Simulation summary

Calculations on monoclinic O4 Pt1 Rh1(10-1) [P2/m] with DFT (r2SCAN) yield a work function of 6.75 eV.
Calculations on the (112) surface of Ti2Ge3Si [Pmma] with DFT (r2SCAN) yield a work function of 4.41 eV.